Crystal  Symmetry  Case  Method  Remark  Result
BSb  -  sheet, -1% biaxial strain in its plane  SevenNet-0 (machine-learned potential)  -  energy difference ΔE with respect to the unstrained lattice 5.576 meV per atom; average in-plane stress σ_2D (+ tensile, − compressive) -1.432 N/m
BaSrAu10  #191  +0.8% strain applied along the [0001] axis  WC  doubtful: it includes the strain energy of another functional's geometry  energy difference ΔE with respect to the unstrained lattice 0.202 meV per atom